C3H4N4O in P21/c, no. 14 was studied in r²SCAN+rVV10, where its principal component of the electric field gradient at the oxygen site equals -12.6 ×10²¹ V/m², its O-site field-gradient asymmetry parameter equals 0.70, its O quadrupolar coupling constant CQ (absolute value) equals 7.77 MHz and its highest O NQR frequency equals 2.16 MHz.
Within r2SCAN, scheelite gadolinium vanadate is found to have a principal component of the electric field gradient at the gadolinium site of -7.85 ×10²¹ V/m², a Gd-site field-gradient asymmetry parameter of 0.00, a Gd quadrupolar coupling constant CQ (absolute value) of 241 MHz, a highest Gd NQR frequency of 120 MHz, a principal component of the electric field gradient at the vanadium site of 4.63 ×10²¹ V/m² and a V-site field-gradient asymmetry parameter of 0.00.
Within r2SCAN, Ge2Ir2Mg in P4/nmm, no. 129 is found to have a principal component of the electric field gradient at the magnesium site of 0.23 ×10²¹ V/m², a Mg-site field-gradient asymmetry parameter of 0.00, a Mg quadrupolar coupling constant CQ (absolute value) of 1.08 MHz and a highest Mg NQR frequency of 0.325 MHz.
BrClORu in Imm2, no. 44 was studied in r²SCAN+rVV10, where its principal component of the electric field gradient at the chlorine site equals -19.1 ×10²¹ V/m², its Cl-site field-gradient asymmetry parameter equals 0.39, its Cl quadrupolar coupling constant CQ (absolute value) equals 37.7 MHz and its highest Cl NQR frequency equals 19.3 MHz.
Al9BaSr2 in R-3m, no. 166 was studied in r2SCAN, where its principal component of the electric field gradient at the barium site equals 5.36 ×10²¹ V/m², its Ba-site field-gradient asymmetry parameter equals 0.00, its Ba quadrupolar coupling constant CQ (absolute value) equals 30.6 MHz, its highest Ba NQR frequency equals 15.3 MHz, its principal component of the electric field gradient at the strontium site equals 0.57 ×10²¹ V/m² and its Sr-site field-gradient asymmetry parameter equals 0.00.
CaY4In5 in P4/mmm was studied in r2SCAN, where its principal component of the electric field gradient at the calcium site equals -0.42 ×10²¹ V/m², its Ca-site field-gradient asymmetry parameter equals 0.00, its Ca quadrupolar coupling constant CQ (absolute value) equals 0.412 MHz and its highest Ca NQR frequency equals 0.088 MHz.
Within r2SCAN, monoclinic rhenium dioxide in P21/c, no. 14 is found to have a principal component of the electric field gradient at the rhenium site of 7.28 ×10²¹ V/m², a Re-site field-gradient asymmetry parameter of 0.17, a Re quadrupolar coupling constant CQ (absolute value) of 342 MHz and a highest Re NQR frequency of 102 MHz.
ScCoIrSi2 in I-4m2 was studied in r2SCAN, where its principal component of the electric field gradient at the scandium site equals -1.36 ×10²¹ V/m², its Sc-site field-gradient asymmetry parameter equals 0.00, its Sc quadrupolar coupling constant CQ (absolute value) equals 7.24 MHz, its highest Sc NQR frequency equals 1.55 MHz, its principal component of the electric field gradient at the cobalt site equals -2.12 ×10²¹ V/m² and its Co-site field-gradient asymmetry parameter equals 0.00.
Within r2SCAN, RhZnZr in Cmcm, no. 63 is found to have a principal component of the electric field gradient at the zirconium site of 5.20 ×10²¹ V/m², a Zr-site field-gradient asymmetry parameter of 0.28, a Zr quadrupolar coupling constant CQ (absolute value) of 22.1 MHz, a highest Zr NQR frequency of 6.54 MHz, a principal component of the electric field gradient at the rhodium site of 1.24 ×10²¹ V/m² and a Rh-site field-gradient asymmetry parameter of 0.69.
Ni4O8Zn in R-3m, no. 166 was studied in r²SCAN+U, where its principal component of the electric field gradient at the zinc site equals -3.92 ×10²¹ V/m², its Zn-site field-gradient asymmetry parameter equals 0.01, its Zn quadrupolar coupling constant CQ (absolute value) equals 11.6 MHz and its highest Zn NQR frequency equals 3.47 MHz.
CaLa4Se5 in I4/m, no. 87 was studied in r²SCAN+rVV10, where its principal component of the electric field gradient at the calcium site equals 0.74 ×10²¹ V/m², its Ca-site field-gradient asymmetry parameter equals 0.00, its Ca quadrupolar coupling constant CQ (absolute value) equals 0.734 MHz, its highest Ca NQR frequency equals 0.157 MHz, its principal component of the electric field gradient at the lanthanum site equals 1.13 ×10²¹ V/m² and its La-site field-gradient asymmetry parameter equals 0.40.
Within r²SCAN+U+rVV10, Cl6CuFe2 in Cc, no. 9 is found to have a principal component of the electric field gradient at the copper site of -11.4 ×10²¹ V/m², a Cu-site field-gradient asymmetry parameter of 0.20, a Cu quadrupolar coupling constant CQ (absolute value) of 60.4 MHz and a highest Cu NQR frequency of 30.4 MHz.
BRh2Zn2 in P4/mbm, no. 127 was studied in r2SCAN, where its principal component of the electric field gradient at the rhodium site equals 10.8 ×10²¹ V/m², its Rh-site field-gradient asymmetry parameter equals 0.38, its principal component of the electric field gradient at the zinc site equals -7.39 ×10²¹ V/m², its Zn-site field-gradient asymmetry parameter equals 0.95, its Zn quadrupolar coupling constant CQ (absolute value) equals 21.8 MHz and its highest Zn NQR frequency equals 5.81 MHz.
Within r²SCAN+U, AgCl5PuRb in C2/c, no. 15 is found to have a principal component of the electric field gradient at the rubidium site of 4.08 ×10²¹ V/m², a Rb-site field-gradient asymmetry parameter of 0.46, a Rb quadrupolar coupling constant CQ (absolute value) of 13.2 MHz, a highest Rb NQR frequency of 6.82 MHz, a principal component of the electric field gradient at the silver site of 3.24 ×10²¹ V/m² and an Ag-site field-gradient asymmetry parameter of 0.89.
BaO9V4 in P2/c, no. 13 was studied in r²SCAN+U, where its principal component of the electric field gradient at the barium site equals -7.52 ×10²¹ V/m², its Ba-site field-gradient asymmetry parameter equals 0.36, its Ba quadrupolar coupling constant CQ (absolute value) equals 42.9 MHz and its highest Ba NQR frequency equals 21.9 MHz.
Na2LaCeSe4 in P2/m was studied in r²SCAN+rVV10, where its principal component of the electric field gradient at the lanthanum site equals 3.47 ×10²¹ V/m², its La-site field-gradient asymmetry parameter equals 0.09, its La quadrupolar coupling constant CQ (absolute value) equals 17.3 MHz and its highest La NQR frequency equals 3.70 MHz.